We ran r2SCAN on Sc5SiSe4 (I4/m) and found that its modulus of rigidity (G) is 51.7 GPa, its elastic modulus (E) is 128 GPa, its Poisson ratio is 0.24, its density is 4.61 g cm⁻³, its bulk modulus is 83.3 GPa and its universal elastic anisotropy index is 0.55.
We ran r2SCAN on osmium disilicide (Cmce) and found that its modulus of rigidity (G) is 135 GPa, its elastic modulus (E) is 336 GPa, its Poisson ratio is 0.25, its density is 9.66 g cm⁻³, its bulk modulus is 219 GPa and its universal elastic anisotropy index is 0.08. When it is measured, the density is 9.66 g/cm³ (orthorhombic, X-ray density, X-ray diffraction).
When Sb2Se (C2/m) is calculated with r2SCAN+rVV10, the modulus of rigidity (G) is 22.1 GPa, the elastic modulus (E) is 56.3 GPa, the Poisson ratio is 0.27, the density is 6.23 g cm⁻³, the bulk modulus is 40.8 GPa and the universal elastic anisotropy index is 2.6.
We ran r2SCAN on Ta5WMo4 (P4/mmm) and found that its modulus of rigidity (G) is 78.1 GPa, its elastic modulus (E) is 212 GPa, its Poisson ratio is 0.36, its density is 14.7 g cm⁻³, its bulk modulus is 244 GPa and its universal elastic anisotropy index is 0.45.
We ran r2SCAN on ScZr2Au (P4mm) and found that its modulus of rigidity (G) is 42.2 GPa, its elastic modulus (E) is 110 GPa, its Poisson ratio is 0.31, its density is 8.13 g cm⁻³, its bulk modulus is 96.5 GPa and its universal elastic anisotropy index is 1.1.
We ran r2SCAN on LaScS2 (R-3m) and found that its modulus of rigidity (G) is 48.2 GPa, its elastic modulus (E) is 123 GPa, its Poisson ratio is 0.28, its density is 4.83 g cm⁻³, its bulk modulus is 92.3 GPa and its universal elastic anisotropy index is 2.0.
When Ag2AuAlF6 (C2/m) is calculated with r2SCAN, the modulus of rigidity (G) is 18.7 GPa, the elastic modulus (E) is 50.9 GPa, the Poisson ratio is 0.36, the density is 6.79 g cm⁻³, the bulk modulus is 53.4 GPa and the universal elastic anisotropy index is 3.3.
When ScHfMo4 (F-43m) is calculated with r2SCAN, the modulus of rigidity (G) is 61.7 GPa, the elastic modulus (E) is 167 GPa, the Poisson ratio is 0.35, the density is 9.35 g cm⁻³, the bulk modulus is 186 GPa and the universal elastic anisotropy index is 0.15.
We ran r2SCAN+U on MgFeIrO6 (P-31c) and found that its modulus of rigidity (G) is 87.9 GPa, its elastic modulus (E) is 225 GPa, its Poisson ratio is 0.28, its density is 6.58 g cm⁻³, its bulk modulus is 167 GPa and its universal elastic anisotropy index is 0.18.
We ran r2SCAN+rVV10 on C7H7IO2 (P2_1) and found that its modulus of rigidity (G) is 5.6 GPa, its elastic modulus (E) is 14.2 GPa, its Poisson ratio is 0.27, its density is 2.28 g cm⁻³, its bulk modulus is 9.7 GPa and its universal elastic anisotropy index is 2.4.
When BaAl2Te4 (I422) is calculated with r2SCAN+rVV10, the modulus of rigidity (G) is 16.9 GPa, the elastic modulus (E) is 42.0 GPa, the Poisson ratio is 0.24, the density is 4.74 g cm⁻³, the bulk modulus is 26.4 GPa and the universal elastic anisotropy index is 0.37.
We ran r2SCAN on Ca2ZnGa3Al4 (P-4m2) and found that its modulus of rigidity (G) is 32.3 GPa, its elastic modulus (E) is 83.1 GPa, its Poisson ratio is 0.29, its density is 3.90 g cm⁻³, its bulk modulus is 64.8 GPa and its universal elastic anisotropy index is 0.67.
When caustic soda (P2_1/m) is calculated with r2SCAN+rVV10, the modulus of rigidity (G) is 20.8 GPa, the elastic modulus (E) is 52.3 GPa, the Poisson ratio is 0.26, the density is 2.28 g cm⁻³, the bulk modulus is 30.5 GPa and the universal elastic anisotropy index is 2.7. In the lab, NaOH (Cmcm) shows a density of 2.03 g/cm³.
When C14H12S6 (C2/c) is calculated with r2SCAN+rVV10, the modulus of rigidity (G) is 6.2 GPa, the elastic modulus (E) is 16.0 GPa, the Poisson ratio is 0.29, the density is 1.64 g cm⁻³, the bulk modulus is 11.6 GPa and the universal elastic anisotropy index is 4.2.
When Sc8Se3S4 (C2/m) is calculated with r2SCAN, the modulus of rigidity (G) is 46.7 GPa, the elastic modulus (E) is 119 GPa, the Poisson ratio is 0.27, the density is 4.07 g cm⁻³, the bulk modulus is 87.6 GPa and the universal elastic anisotropy index is 1.2.
We ran r2SCAN+rVV10 on La4SiAsSe2 (P2/m) and found that its modulus of rigidity (G) is 40.3 GPa, its elastic modulus (E) is 101 GPa, its Poisson ratio is 0.25, its density is 5.80 g cm⁻³, its bulk modulus is 68.8 GPa and its universal elastic anisotropy index is 1.2.